| Crystal | Symmetry | Case | Theory | Result |
|---|---|---|---|---|
| ZrPS(100) | P4/nmm, no. 129 | 5.3 Å thick film | mBEEF | work function 4.14 eV |
| Zr3NbSi4C8 | Pm | - | r2SCAN+D3(BJ)-ATM+SOC | density of states within about 0.4 eV of the Fermi level 0.215 states/eV per atom |
| ZrTaSn2S8 | P2/m, no. 10 | substitutional In on the Sn site (In_Sn) (site 2 of 2), site fraction 1/4 | r2SCAN+D3(BJ) | lattice constant a 6.254 Å; lattice constant b 3.592 Å; lattice constant c 11.51 Å; mean distance from the doped site to its 6 nearest neighbours 2.584 Å; change in volume per atom -1.324 % |
| Zn3Sn2SiO9 | C2 | - | PBEsol+D3 | electron effective mass 0.34 electron masses |